trigonal AlRhCo [P3m1, trigonal] | GGA-PBEsol | lowest optical phonon at the zone centre (negative if imaginary) 75.22 cm⁻¹
tetragonal Al3AuTi4 [P4/mmm, tetragonal] | SevenNet-l3i5 (machine-learned potential) | lowest optical phonon at the zone centre (negative if imaginary) 63.34 cm⁻¹